HSE06//r2SCAN+rVV10 gives the reaction H(surface) + 1/2 F2(g) → F(surface) + 1/2 H2(g) on 4H-SiC(000-1)–H (one H per topmost C) after F substitution at 12.2 sites per nm² (cell area 0.98 nm²) (remark: r2SCAN+rVV10 missed its lab check on metals; a rebuilt layer, which a real surface needn't reach; on the hexagonally stacked one of this polytype's two terraces) an avg. reaction energy, zero to current coverage of -2.74 eV. r2SCAN+rVV10 gives the reaction HCl(g) → Cl(surface) + 1/2 H2(g) on Ge(111), with one Cl on each top Ge atom, after adsorbing 1.6 Cl per nm² (1.25 nm² cell) (remark: this method missed its lab check on metals; a rebuilt layer, which a real surface needn't reach) an avg. reaction energy, zero to current coverage of 0.38 eV.